When a tetragonal Sn4Au4Hf3(112) slab [I-42m] is calculated with r2SCAN (remark: may be polar), the surface energy σ is 1.38 J/m2.